Calculated properties

Within DFT (r2SCAN), a periodically ordered alloy containing 1 Be_Ge per 16 Ge lattice sites in germanium [Fd-3m] (neutral Ge$_{15}$Be supercell, space group F-43m) (remark: good to about 1 Å³) is found to have a (V$_{alloy}$ − V$_{host}$) per Be atom of -11.1 Å^3.